First-principles data

4H-CSi, complex formed by Be on the Si site and B on the Si site, 4H polytype, charge 0, spin 1/2, on the hexagonal site of Si and the hexagonal site of Si, about C1 symmetry, nucleus: C with 1 Be at 1.81 Å and 3 Si at 1.86 Å, 3.07 Å from the atom with the most spin by HSE (remark: the cell is far too small for this state) → ¹³C Fermi contact term a 5.63 MHz, axial component b of the carbon-13 hyperfine tensor (A∥ = a + 2b) 6.22 MHz, spin density integrated over the atom's Voronoi cell 0.058 electrons, s-orbital spin population in the atom's PAW sphere 0.002 electrons, p-orbital spin population in the atom's PAW sphere 0.035 electrons